Relaxed structures from a DFT study of these cases:
- an O vacancy with added F near the interface of amorphous Al2O3 on amorphous SiO2
- an O vacancy near the interface of amorphous Al2O3 on amorphous SiO2

They can include metastable forms and reference structures, such as a clean host or a free molecule. Learned potentials proposed many of the starting structures, and made any amorphous part.

A periodic cell (Al52FO147Si35, net moment 1 μB), relaxed in r2SCAN:
235
Lattice="11 0 0 0 11 0 0 0 24.3453" pbc="T T T"
Al 2.39 8.381 0.049
Al 5.349 0.98 0.139
Al 2.497 2.897 0.15
O 2.87 6.321 0.202
Si 7.122 7.397 0.248
O 1.05 1.93 0.374
Si 8.896 5.131 0.412
O 4.197 8.671 0.361
O 4.072 2.146 0.516
Al 5.992 4.798 0.579
O 2.399 10.266 0.6
Al 0.898 0.187 0.754
Al 10.515 2.784 0.842
O 7.644 4.327 1.134
O 9.431 1.515 1.165
O 6.061 6.524 1.178
Al 9.844 7.743 1.24
O 8.083 8.29 1.253
O 9.546 6.016 1.647
Al 3.845 9.971 1.623
O 5.133 0.169 1.745
O 1.853 7.967 1.696
O 2.628 3.688 1.781
Al 2.374 6.284 1.941
O 5.429 4.093 2.074
Al 4.164 2.933 2.188
O 10.913 3.52 2.395
O 0.627 10.824 2.499
Al 8.501 1.245 2.557
O 10.508 8.505 2.618
Al 7.399 9.07 2.835
O 7.492 10.813 2.786
Al 5.416 6.754 2.917
O 5.783 8.446 2.947
Al 1.254 9.149 2.889
Al 7.121 4.09 2.995
Al 10.309 5.119 2.999
O 1.178 5.515 2.969
O 7.08 2.249 3.097
Al 1.5 3.658 3.214
O 3.671 6.412 3.193
O 3.065 9.825 3.189
Al 5.922 0.839 3.268
O 4.416 1.974 3.638
O 8.745 4.364 3.681
Al 0.322 0.832 3.91
O 9.609 1.336 3.946
O 1.649 1.965 3.905
O 6.354 5.593 3.927
O 8.371 8.356 4.092
O 10.154 6.239 4.338
Al 10.185 7.965 4.346
O 2.748 4.044 4.452
O 0.977 8.5 4.529
Al 3.861 10.232 4.695
O 5.541 10.792 4.679
Al 2.996 5.736 4.8
Al 3.159 2.307 4.993
O 10.852 3.36 5.349
Al 9.409 2.366 5.378
Al 9.117 5.165 5.351
O 0.252 10.85 5.439
O 3 0.496 5.598
O 3.547 8.762 5.644
O 4.387 5.698 5.823
Al 6.204 5.919 5.757
Al 7.868 8.186 5.801
O 8.353 3.618 6.038
O 7.984 6.362 6.016
Al 1.857 8.286 5.998
O 7.961 10.009 6.111
O 1.968 6.553 6.183
O 6.088 7.708 6.164
O 9.819 8.321 6.199
Al 6.488 10.992 6.227
Al 9.685 10.4 6.423
Al 1.597 0.113 6.576
O 6.532 1.635 6.587
O 9.504 1.207 6.689
O 3.538 2.929 6.683
O 10.265 5.464 6.755
Al 4.716 8.486 6.924
Al 0.017 3.932 6.971
O 6.085 4.571 7.01
Al 7.086 3.136 7.122
Al 4.323 4.54 7.264
O 5.595 9.96 7.278
O 1.683 9.488 7.367
Al 9.795 6.9 7.641
O 1.277 1.433 7.674
O 1.571 4.221 7.663
Al 1.827 5.93 7.95
Al 2.523 2.78 8.23
O 10.113 10.469 8.166
Al 10.517 1.294 8.294
O 10.142 3.077 8.269
O 3.562 5.88 8.347
O 0.416 6.973 8.506
O 8.764 8.094 8.584
O 3.997 8.729 8.565
O 8.713 5.679 8.818
O 7.369 3.27 8.917
O 4.263 3.615 8.965
Al 2.423 9.38 9.03
Al 5.713 9.593 9.026
Al 8.938 9.71 9.231
Al 9.006 3.992 9.254
O 7.324 10.384 9.331
Al 7.767 6.978 9.52
O 5.058 0.118 9.715
O 6.246 7.918 9.704
Al 5.85 3.665 9.8
O 1.925 2.728 9.913
O 2.425 10.867 9.963
O 10.839 1.047 10.15
Al 3.733 5.334 10.126
O 1.729 5.471 10.103
Al 0.634 6.893 10.291
O 1.867 8.217 10.327
O 5.627 5.299 10.396
Al 6.667 0.657 10.508
O 9.921 3.934 10.745
Al 1.577 1.251 10.804
O 9.572 9.881 10.821
O 8.293 1.226 10.905
O 5.934 2.432 11.08
O 3.984 6.863 11.141
Al 4.024 10.849 11.107
Si 9.662 0.433 11.186
Al 1.472 3.969 11.221
O 7.778 6.696 11.268
Al 5.837 6.975 11.278
O 10.325 7.199 11.358
O 3.295 4.176 11.636
Si 2.924 7.998 11.627
O 3.695 9.335 11.86
O 5.802 10.963 11.954
O 3.077 1.004 12.054
O 7.654 4.016 12.146
O 0.953 2.394 12.185
Si 9.265 4.308 12.19
Si 9.022 7.113 12.291
O 0.88 5.018 12.541
Si 6.473 3.023 12.553
O 10.174 0.677 12.702
O 1.986 7.424 12.791
O 5.961 7.808 12.827
O 8.491 8.46 13.032
O 5.334 3.949 13.249
Si 3.72 4.071 13.223
Si 10.774 2.068 13.296
O 9.757 3.301 13.352
Si 6.075 0.326 13.509
O 6.857 1.764 13.499
Si 1.638 6.008 13.543
Si 3.222 1.163 13.686
F 9.134 6.241 13.662
Si 7.041 8.509 13.796
O 3.127 2.751 13.97
O 3.08 5.348 13.987
O 4.635 0.58 14.19
O 6.83 10.095 14.178
O 2.104 0.279 14.429
O 0.125 1.806 14.845
O 0.696 6.383 14.776
O 7.068 7.78 15.245
Si 1.028 0.685 15.575
O 0.212 10.413 16.1
Si 10.994 6.535 16.205
O 10.354 8.014 16.399
O 9.824 5.44 16.462
O 1.798 1.338 16.811
Si 6.88 7.863 16.841
O 5.415 7.292 17.238
Si 10.689 9.367 17.219
O 1.147 6.324 17.306
O 7.085 9.436 17.312
O 7.819 6.749 17.547
O 8.16 1.205 17.605
O 1.718 3.772 17.662
Si 8.854 5.537 17.765
O 3.231 8.349 17.917
O 8.203 4.033 17.971
O 9.448 9.988 18.027
Si 1.864 2.244 18.124
Si 7.968 10.604 18.072
Si 1.868 5.261 18.262
O 3.427 5.707 18.276
Si 4.233 7.127 18.293
O 0.734 9.019 18.385
Si 8.017 2.534 18.598
O 3.301 2.01 18.839
O 9.754 6.083 19.006
Si 2.21 9.005 18.977
O 0.747 1.751 19.215
O 6.53 2.3 19.238
O 2.619 10.519 19.268
O 7.3 10.78 19.553
O 1.121 5.231 19.711
Si 3.334 0.797 19.915
O 9.059 2.426 19.861
O 4.72 7.272 19.851
O 4.838 0.41 20.212
Si 6.342 0.957 20.151
Si 10.679 5.733 20.29
O 2.324 8.105 20.325
Si 0.805 1.404 20.816
O 9.731 4.695 21.08
Si 3.65 7.515 21.056
O 2.395 1.244 21.187
Si 9.578 3.127 21.242
O 10.99 0.097 21.279
O 0.002 6.819 21.406
O 0.069 2.596 21.615
O 6.628 1.327 21.668
O 3.357 6.186 21.917
O 4.285 8.62 22.052
O 9.926 8.967 22.121
O 8.549 2.84 22.452
Si 10.12 10.507 22.533
Si 0.017 7.868 22.618
O 8.692 0.23 22.724
Si 7.715 1.504 22.832
O 1.53 8.349 22.922
O 2.485 4.051 23.251
Si 3.42 5.351 23.299
Si 5.049 9.129 23.348
O 5.123 10.701 23.376
O 6.465 8.344 23.502
O 4.953 4.899 23.595
O 8.005 6.215 23.881
O 10.851 10.505 23.956
O 10.493 7.365 24.064
O 6.878 1.71 24.196
O 10.01 4.156 24.22

A periodic cell (Al52FO147Si35, net moment 1 μB), relaxed in r2SCAN:
235
Lattice="11 0 0 0 11 0 0 0 24.3453" pbc="T T T"
Al 2.464 8.416 0.071
Al 5.366 0.947 0.172
Al 2.568 2.922 0.166
O 2.935 6.259 0.208
Si 7.186 7.356 0.198
O 4.282 8.582 0.294
O 1.145 1.935 0.419
Si 8.969 5.101 0.419
O 4.115 2.145 0.55
Al 6.067 4.768 0.586
O 2.558 10.198 0.7
Al 1.092 0.177 0.771
Al 10.595 2.77 0.862
O 9.445 1.558 1.139
O 7.719 4.303 1.154
O 6.158 6.499 1.184
Al 9.896 7.726 1.212
O 8.138 8.29 1.174
O 9.6 6.001 1.656
O 1.942 7.928 1.706
O 5.17 0.17 1.777
O 2.689 3.731 1.802
Al 4.123 9.734 1.766
Al 2.439 6.237 1.929
O 5.489 4.074 2.078
Al 4.21 2.933 2.218
O 10.977 3.525 2.421
Al 8.52 1.258 2.52
O 10.579 8.535 2.546
O 0.72 10.856 2.5
O 5.696 8.57 2.657
Al 7.401 9.109 2.702
O 7.514 10.835 2.743
Al 5.48 6.807 2.912
Al 1.355 9.173 2.855
Al 7.151 4.093 3.005
Al 10.365 5.119 3.019
O 1.256 5.515 3.041
O 7.12 2.257 3.139
Al 1.567 3.657 3.249
O 3.751 6.409 3.171
O 3.146 9.785 3.249
Al 5.941 0.859 3.284
O 4.455 2.005 3.69
O 8.781 4.331 3.729
Al 0.357 0.857 3.902
O 9.63 1.322 3.905
O 1.704 1.975 3.941
O 6.404 5.614 3.92
O 8.363 8.34 3.932
O 10.13 6.285 4.301
Al 10.213 8.02 4.264
O 2.828 4.039 4.496
O 0.991 8.565 4.486
Al 3.019 5.758 4.746
O 5.549 10.807 4.67
Al 3.886 10.223 4.779
Al 3.194 2.323 5.061
Al 9.368 2.353 5.317
Al 9.088 5.23 5.323
O 10.854 3.271 5.375
O 0.249 10.877 5.424
O 6.079 7.834 5.584
Al 7.853 8.254 5.641
O 3.022 0.521 5.68
O 3.561 8.748 5.698
Al 6.176 6.001 5.758
O 4.344 5.823 5.88
Al 1.875 8.3 5.941
O 1.858 6.546 5.972
O 7.971 10.065 5.963
O 8.002 6.436 6.085
O 9.797 8.406 6.073
O 8.449 3.655 6.151
Al 6.497 10.998 6.203
Al 9.679 10.373 6.358
Al 1.569 0.085 6.572
O 6.554 1.648 6.575
O 9.473 1.203 6.664
O 10.298 5.494 6.696
O 3.449 2.999 6.87
O 6.028 4.533 6.899
Al 4.855 8.288 6.876
Al 10.715 3.84 7.001
Al 7.075 3.159 7.139
O 5.669 9.862 7.197
O 1.595 9.456 7.337
Al 4.279 4.669 7.357
Al 1.485 5.89 7.59
Al 9.59 6.867 7.579
O 1.129 1.345 7.706
O 1.274 4.159 7.678
Al 2.195 2.744 8.16
O 9.945 10.417 8.168
Al 10.359 1.22 8.293
O 3.13 5.856 8.278
O 10.026 3.013 8.445
O 0.282 6.97 8.439
O 8.474 8.087 8.362
O 3.973 8.813 8.482
O 8.713 5.701 8.761
O 7.355 3.314 8.938
Al 2.401 9.316 8.963
Al 5.573 9.694 8.955
Al 8.653 9.659 9.068
O 4.438 4.069 9.179
O 7.205 10.578 9.239
Al 7.443 6.883 9.33
Al 8.947 4.07 9.367
O 4.931 0.224 9.695
O 6.122 8.183 9.782
O 1.894 2.668 9.918
Al 6.015 3.962 9.916
Al 3.364 5.294 10.023
O 2.329 10.755 9.982
O 10.735 0.85 10.17
Al 0.621 6.879 10.18
O 1.971 8.065 10.216
O 1.535 5.369 10.281
O 6.366 5.638 10.292
Al 6.538 0.781 10.467
Al 1.518 1.156 10.783
O 9.258 9.713 10.846
O 8.218 1.181 10.954
O 9.662 4.215 10.953
O 8.027 7.308 10.994
O 5.971 2.606 11.121
O 4.069 6.666 11.05
Al 3.954 10.764 11.09
Si 9.543 0.353 11.208
Al 5.907 7.168 11.244
Al 1.388 3.892 11.352
O 10.572 7.52 11.362
Si 2.992 7.83 11.527
O 3.189 4.11 11.713
Si 9.163 8.16 11.696
O 3.791 9.165 11.752
O 5.731 0.014 11.919
O 2.97 0.863 12.08
O 0.813 2.275 12.143
O 7.52 4.154 12.481
Si 9.122 4.336 12.466
O 10.096 0.502 12.712
Si 6.385 3.054 12.677
O 0.792 4.855 12.725
O 2.071 7.26 12.705
O 6.134 7.763 12.864
F 9.309 5.734 13.162
O 8.698 8.528 13.188
Si 10.683 1.925 13.3
Si 3.583 3.995 13.304
O 9.639 3.123 13.377
O 5.189 3.88 13.376
Si 6.031 0.294 13.489
O 6.793 1.741 13.532
Si 1.573 5.958 13.58
Si 3.154 1.052 13.707
Si 7.178 8.492 13.841
O 2.992 2.634 13.986
O 2.969 5.255 14.112
O 6.841 10.079 14.126
O 4.588 0.499 14.185
O 2.071 0.152 14.484
O 0.631 6.522 14.747
O 0.079 1.678 14.83
O 7.22 7.791 15.29
Si 1.007 0.616 15.617
Si 10.97 6.557 16.206
O 0.188 10.38 16.199
O 9.803 5.449 16.443
O 10.306 8.005 16.503
O 1.78 1.341 16.808
Si 6.931 7.861 16.876
O 5.435 7.319 17.183
O 1.157 6.298 17.259
Si 10.682 9.34 17.328
O 7.13 9.432 17.35
O 7.813 6.724 17.616
O 8.198 1.189 17.665
O 1.732 3.764 17.661
Si 8.87 5.519 17.781
O 3.251 8.348 17.91
O 8.228 4.013 17.981
Si 1.871 2.239 18.128
Si 7.991 10.595 18.144
Si 1.894 5.262 18.234
O 3.453 5.706 18.214
O 9.468 9.971 18.164
Si 4.262 7.123 18.252
O 0.759 8.978 18.456
Si 8.046 2.53 18.643
O 3.311 1.994 18.83
O 9.797 6.046 19.006
Si 2.254 8.99 19.002
O 0.756 1.758 19.224
O 6.56 2.3 19.283
O 2.662 10.507 19.277
O 7.291 10.768 19.602
O 1.175 5.257 19.698
O 4.775 7.238 19.803
Si 3.351 0.8 19.928
O 9.086 2.453 19.907
Si 6.365 0.966 20.208
O 4.851 0.452 20.274
Si 10.734 5.745 20.295
O 2.395 8.081 20.335
Si 0.816 1.404 20.826
Si 3.739 7.501 21.037
O 9.81 4.713 21.122
O 2.405 1.246 21.19
O 0.004 0.09 21.268
Si 9.61 3.148 21.291
O 0.047 6.875 21.369
O 6.697 1.315 21.715
O 0.091 2.584 21.651
O 3.463 6.189 21.925
O 4.382 8.646 21.975
O 9.977 8.987 22.21
O 8.569 2.873 22.495
Si 0.083 7.869 22.632
Si 10.198 10.534 22.581
O 8.778 0.267 22.81
Si 7.765 1.518 22.895
O 1.597 8.346 22.944
O 2.58 4.026 23.224
Si 3.509 5.333 23.298
Si 5.127 9.094 23.307
O 6.529 8.273 23.429
O 5.229 10.662 23.397
O 5.044 4.881 23.592
O 8.077 6.163 23.864
O 0.014 10.563 23.956
O 10.566 7.303 24.055
O 6.891 1.714 24.238
O 10.106 4.146 24.237

A periodic cell (Al52FO147Si35, charge +1), relaxed in r2SCAN:
235
Lattice="11 0 0 0 11 0 0 0 24.3453" pbc="T T T"
Al 2.396 8.396 0.035
Al 5.369 1.014 0.118
Al 2.517 2.925 0.146
O 2.894 6.349 0.198
Si 7.13 7.406 0.238
O 4.198 8.714 0.345
O 1.068 1.964 0.376
Si 8.915 5.15 0.408
O 4.092 2.176 0.509
Al 6.019 4.804 0.582
O 2.371 10.287 0.598
Al 0.877 0.225 0.74
Al 10.539 2.812 0.848
O 9.461 1.539 1.167
O 7.673 4.343 1.151
O 6.08 6.532 1.18
Al 9.853 7.762 1.2
O 8.093 8.3 1.238
O 9.559 6.037 1.646
Al 3.836 10.022 1.593
O 5.133 0.211 1.732
O 1.875 7.99 1.696
O 2.659 3.708 1.79
Al 2.398 6.31 1.933
O 5.455 4.108 2.087
Al 4.191 2.942 2.186
O 10.933 3.532 2.422
Al 8.508 1.251 2.535
O 0.613 10.887 2.494
O 10.507 8.55 2.565
Al 7.409 9.086 2.812
Al 1.253 9.214 2.836
O 7.49 10.828 2.758
Al 5.451 6.772 2.909
O 5.797 8.463 2.946
Al 7.141 4.1 2.993
Al 10.34 5.147 2.983
O 1.212 5.527 2.973
O 7.098 2.266 3.096
Al 5.936 0.862 3.244
Al 1.54 3.675 3.215
O 3.71 6.415 3.183
O 3.062 9.904 3.167
O 4.428 2.006 3.662
O 8.763 4.364 3.719
Al 0.315 0.895 3.911
O 1.684 1.986 3.91
O 9.577 1.325 3.955
O 6.375 5.613 3.955
O 8.372 8.38 4.084
O 10.151 6.287 4.3
Al 10.187 8.02 4.293
O 2.774 4.055 4.5
O 0.964 8.585 4.475
Al 3.86 10.316 4.664
O 5.548 10.841 4.663
Al 3.058 5.751 4.768
Al 3.168 2.342 5.029
Al 9.122 5.221 5.317
Al 9.368 2.328 5.392
O 10.877 3.202 5.422
O 0.234 10.892 5.439
O 3.009 0.553 5.645
O 3.555 8.821 5.584
Al 6.209 5.954 5.771
Al 7.886 8.232 5.807
O 4.388 5.75 5.889
Al 1.873 8.33 5.906
O 1.932 6.584 5.998
O 8.023 6.397 6.066
O 6.111 7.75 6.135
O 7.957 10.05 6.096
Al 6.51 0.072 6.188
O 8.476 3.674 6.16
O 9.84 8.38 6.152
Al 9.689 10.373 6.411
O 6.597 1.725 6.525
Al 1.578 0.104 6.559
O 9.461 1.186 6.739
O 10.35 5.494 6.681
Al 4.746 8.571 6.843
O 3.495 2.989 6.872
Al 10.795 3.857 7.011
O 6.098 4.613 7.039
Al 7.129 3.198 7.174
O 5.584 10.063 7.229
O 1.656 9.472 7.323
Al 4.319 4.619 7.382
Al 1.603 5.909 7.624
Al 9.713 6.878 7.585
O 1.166 1.348 7.714
O 1.358 4.181 7.678
Al 2.24 2.736 8.168
O 10.018 10.4 8.209
Al 10.411 1.221 8.33
O 3.244 5.851 8.304
O 0.375 6.975 8.448
O 8.543 8.063 8.372
O 10.113 3.022 8.454
O 4.002 8.77 8.455
O 8.831 5.693 8.783
O 7.439 3.3 8.963
Al 2.433 9.321 8.969
Al 5.649 9.693 8.973
Al 8.734 9.634 9.11
O 4.504 4.033 9.211
O 7.263 10.515 9.297
Al 9.033 4.053 9.389
Al 7.61 6.851 9.404
O 6.17 8.066 9.623
O 4.993 0.2 9.721
O 1.945 2.667 9.925
Al 6.091 3.945 9.935
O 2.389 10.757 9.985
Al 3.424 5.246 10.059
O 10.797 0.859 10.192
Al 0.685 6.871 10.202
O 2.033 8.06 10.216
O 1.592 5.36 10.271
O 6.477 5.626 10.282
Al 6.595 0.769 10.505
Al 1.579 1.159 10.806
O 8.279 1.175 10.949
O 9.345 9.719 10.883
O 9.738 4.209 10.974
O 4.138 6.644 11.041
O 8.079 7.38 11.019
O 6.031 2.591 11.136
Al 4.012 10.766 11.117
Si 9.608 0.364 11.233
Al 5.952 7.167 11.201
Al 1.421 3.894 11.364
O 10.624 7.513 11.372
Si 3.063 7.813 11.52
O 3.231 4.113 11.719
Si 9.24 8.183 11.748
O 3.892 9.137 11.697
O 5.777 0.019 11.949
O 3.009 0.845 12.101
O 0.866 2.284 12.159
O 7.578 4.146 12.472
Si 9.18 4.341 12.483
O 10.147 0.519 12.737
Si 6.438 3.055 12.694
O 0.835 4.877 12.72
O 2.137 7.26 12.696
O 6.187 7.799 12.808
F 9.343 5.754 13.154
O 8.752 8.53 13.231
Si 10.739 1.941 13.328
Si 3.633 4 13.313
O 9.695 3.139 13.403
O 5.24 3.896 13.368
Si 6.076 0.302 13.523
O 6.84 1.748 13.556
Si 1.62 5.97 13.588
Si 3.195 1.051 13.733
Si 7.207 8.495 13.841
O 3.046 2.637 13.987
O 3.012 5.259 14.115
O 6.891 10.083 14.136
O 4.63 0.499 14.207
O 2.106 0.153 14.498
O 0.668 6.547 14.734
O 0.135 1.698 14.853
O 7.189 7.775 15.276
Si 1.045 0.618 15.64
Si 10.986 6.568 16.191
O 0.207 10.389 16.202
O 9.816 5.458 16.402
O 10.312 8.015 16.476
O 1.828 1.339 16.822
Si 6.926 7.858 16.871
O 1.168 6.303 17.244
O 5.435 7.323 17.201
Si 10.682 9.342 17.32
O 7.133 9.43 17.336
O 8.195 1.184 17.629
O 7.819 6.717 17.586
O 1.734 3.772 17.653
Si 8.879 5.514 17.741
O 8.24 4.007 17.935
O 3.25 8.358 17.914
Si 1.88 2.252 18.136
Si 7.989 10.598 18.129
Si 1.899 5.27 18.228
O 3.457 5.717 18.226
O 9.466 9.973 18.151
Si 4.26 7.136 18.267
O 0.748 8.964 18.45
Si 8.038 2.528 18.6
O 3.311 2.023 18.859
O 9.806 6.045 18.964
Si 2.241 9.004 18.994
O 0.753 1.76 19.216
O 6.542 2.305 19.221
O 2.631 10.529 19.252
O 7.293 10.79 19.59
O 1.176 5.267 19.689
O 4.76 7.264 19.824
Si 3.339 0.8 19.925
O 9.066 2.446 19.874
O 4.842 0.423 20.234
Si 6.34 0.984 20.164
Si 10.725 5.746 20.264
O 2.377 8.112 20.338
Si 0.805 1.398 20.817
Si 3.709 7.518 21.042
O 9.794 4.712 21.079
O 2.391 1.23 21.194
Si 9.602 3.149 21.248
O 10.981 0.091 21.262
O 0.018 6.867 21.353
O 0.079 2.587 21.629
O 6.622 1.397 21.673
O 3.411 6.201 21.918
O 4.329 8.638 22.029
O 9.905 8.977 22.137
O 8.567 2.883 22.46
Si 10.106 10.522 22.522
Si 0.018 7.881 22.595
O 8.684 0.263 22.703
Si 7.726 1.549 22.826
O 1.524 8.373 22.918
O 2.496 4.083 23.255
Si 3.447 5.37 23.299
Si 5.067 9.155 23.334
O 5.144 10.727 23.366
O 6.474 8.36 23.502
O 4.972 4.901 23.608
O 8.005 6.216 23.876
O 10.833 10.533 23.949
O 10.499 7.339 24.033
O 6.9 1.748 24.202
O 10.04 4.181 24.231

A periodic cell (Al52FO147Si35, charge -1), relaxed in r2SCAN:
235
Lattice="11 0 0 0 11 0 0 0 24.3453" pbc="T T T"
Al 2.362 8.491 0.019
Al 5.375 1.017 0.114
Al 2.458 2.876 0.1
O 2.868 6.335 0.207
O 0.969 1.961 0.303
Si 7.104 7.434 0.308
O 4.164 8.765 0.35
O 4.026 2.102 0.455
Si 8.874 5.176 0.457
O 2.346 10.354 0.549
Al 5.963 4.818 0.573
Al 0.806 0.236 0.729
Al 10.462 2.818 0.861
O 7.619 4.366 1.149
O 9.424 1.51 1.214
O 6.016 6.543 1.179
Al 9.831 7.763 1.263
O 8.076 8.3 1.317
O 1.808 8.043 1.633
Al 3.802 10.094 1.581
O 5.173 0.193 1.709
O 2.586 3.617 1.725
O 9.538 6.046 1.69
Al 2.345 6.377 1.921
O 5.4 4.021 1.999
Al 4.127 2.894 2.15
O 10.875 3.546 2.41
O 0.606 10.885 2.478
Al 8.507 1.256 2.633
O 10.473 8.562 2.62
O 1.164 5.54 2.896
Al 5.411 6.769 2.928
Al 1.246 9.21 2.852
O 7.524 10.803 2.866
Al 7.098 4.084 3.006
O 5.868 8.419 3.025
Al 7.477 9.05 2.991
O 7.063 2.245 3.1
Al 10.274 5.138 3.06
O 3.656 6.479 3.148
O 3.063 9.895 3.143
Al 1.497 3.7 3.152
Al 5.916 0.827 3.286
O 4.38 1.939 3.599
O 8.715 4.392 3.708
Al 0.307 0.858 3.921
O 1.569 2.047 3.949
O 6.235 5.501 3.868
O 9.62 1.412 4.011
O 2.795 4.063 4.328
O 8.442 8.338 4.27
O 10.219 6.236 4.431
Al 10.245 7.98 4.368
O 1.051 8.504 4.419
Al 3.017 5.752 4.723
Al 3.819 10.234 4.7
O 5.521 10.752 4.671
Al 3.131 2.345 4.958
Al 9.14 5.148 5.444
O 0.297 10.899 5.432
Al 9.437 2.384 5.49
O 10.729 3.582 5.519
O 3.007 0.56 5.561
Al 6.144 5.82 5.715
O 3.434 8.817 5.682
O 4.346 5.577 5.808
O 7.861 6.264 5.806
O 1.988 6.564 5.989
Al 7.714 8.074 6.01
Al 1.639 8.334 6.049
O 8.345 3.593 6.133
O 5.931 7.609 6.108
O 8.05 9.987 6.082
O 10.366 8.484 6.219
Al 6.551 10.922 6.184
O 6.571 1.575 6.497
Al 9.752 10.372 6.479
Al 1.628 0.21 6.571
O 3.427 2.954 6.658
O 9.585 1.187 6.762
Al 4.646 8.488 6.902
O 6.054 4.474 7.009
O 10.134 5.647 7.003
Al 7.06 3.057 7.163
Al 10.836 4.069 7.203
Al 4.321 4.452 7.256
O 5.695 9.864 7.254
O 1.7 9.639 7.381
Al 10.088 7.312 7.598
O 1.253 1.47 7.722
O 1.479 4.277 7.699
Al 1.956 5.953 7.685
O 8.315 7.934 7.755
Al 2.442 2.829 8.247
O 0.883 7.23 8.194
O 3.57 5.79 8.342
O 10.099 10.41 8.265
Al 10.515 1.262 8.375
O 10.067 3.045 8.453
O 3.982 8.737 8.56
O 8.282 5.337 8.942
O 7.226 2.975 8.966
O 4.188 3.5 8.954
Al 2.427 9.441 9.007
Al 5.814 9.48 8.992
Al 7.874 6.948 9.242
O 9.885 7.732 9.434
Al 9.124 9.461 9.4
Al 8.825 3.818 9.462
O 7.456 10.135 9.452
O 5.18 0.061 9.635
O 6.253 7.781 9.552
Al 5.752 3.566 9.815
O 1.827 2.828 9.938
O 2.507 10.962 9.914
Al 0.536 7.106 9.999
Al 3.65 5.338 10.15
O 10.894 1.009 10.227
O 1.525 5.599 10.184
Al 6.762 0.56 10.435
O 1.779 8.357 10.375
O 5.521 5.193 10.45
Al 1.624 1.319 10.823
O 8.34 1.258 10.808
O 9.828 4.041 10.937
O 3.953 6.911 11.029
O 9.596 9.895 11.032
Al 4.077 10.861 11.013
O 5.894 2.398 11.15
O 7.878 6.831 11.091
Al 5.865 6.903 11.109
Si 9.678 0.469 11.245
Al 1.315 4.079 11.233
Si 2.909 8.026 11.591
O 3.182 4.227 11.669
F 10.474 7.201 11.742
O 3.711 9.359 11.803
O 5.853 10.914 11.883
O 3.127 1.013 12.017
O 0.933 2.447 12.227
O 7.612 3.987 12.322
Si 8.964 6.734 12.292
Si 9.188 4.421 12.394
Si 6.414 2.967 12.608
O 0.802 5.048 12.646
O 6.005 7.672 12.716
O 10.052 0.836 12.778
O 2.084 7.428 12.833
Si 3.652 4.028 13.239
O 5.266 3.896 13.29
Si 6.116 0.201 13.446
Si 10.765 2.177 13.353
O 8.549 7.806 13.425
O 6.829 1.678 13.525
O 9.795 3.449 13.533
Si 1.637 6.039 13.57
Si 3.263 1.083 13.653
Si 7.009 8.293 13.798
O 3.142 2.662 13.985
O 6.95 9.936 13.997
O 4.656 0.41 14.133
O 3.017 5.279 14.063
O 2.101 0.214 14.366
O 0.672 6.489 14.781
O 0.186 1.843 14.877
O 6.771 7.729 15.294
Si 1.077 0.677 15.535
O 0.206 10.462 16.119
Si 10.994 6.568 16.221
O 9.781 5.504 16.426
O 10.387 8.047 16.48
O 1.943 1.294 16.737
Si 6.775 7.847 16.89
Si 10.681 9.432 17.249
O 1.12 6.243 17.319
O 7.017 9.431 17.32
O 5.369 7.209 17.358
O 7.805 6.786 17.548
O 8.109 1.21 17.559
O 1.587 3.678 17.701
Si 8.829 5.561 17.746
O 8.181 4.05 17.911
O 3.089 8.146 17.887
O 9.393 10.008 18.015
Si 1.847 2.143 18.085
Si 7.911 10.617 18.054
Si 1.803 5.166 18.287
O 3.379 5.557 18.326
Si 4.143 7 18.343
O 0.72 9.162 18.446
Si 7.991 2.553 18.54
O 3.249 2.016 18.891
Si 2.222 8.99 18.944
O 9.72 6.06 19.014
O 0.72 1.476 19.075
O 2.889 10.437 19.066
O 6.5 2.342 19.176
O 7.248 10.822 19.533
O 1.062 5.19 19.734
O 9.042 2.438 19.796
Si 3.341 0.735 19.884
O 4.621 7.231 19.884
Si 6.339 1.036 20.145
O 4.84 0.517 20.325
Si 10.626 5.7 20.315
O 2.289 8.195 20.357
Si 0.739 1.29 20.707
O 2.29 0.976 21.115
O 9.658 4.665 21.096
Si 3.586 7.549 21.099
Si 9.646 3.078 21.176
O 10.738 0.177 21.28
O 0.209 2.669 21.343
O 10.98 6.771 21.435
O 6.721 1.487 21.613
O 3.278 6.221 21.941
O 4.287 8.641 22.062
O 9.909 8.926 22.085
O 8.834 2.601 22.48
Si 9.992 10.459 22.547
Si -0.001 7.85 22.626
O 8.5 0.029 22.8
Si 7.749 1.456 22.84
O 1.507 8.367 22.896
O 2.481 4.057 23.226
Si 3.401 5.367 23.311
O 5.179 10.743 23.328
Si 5.061 9.172 23.352
O 6.458 8.374 23.544
O 4.948 4.934 23.562
O 7.998 6.267 23.921
O 10.784 10.5 23.933
O 10.484 7.386 24.081
O 6.885 1.784 24.156
O 9.964 4.192 24.235
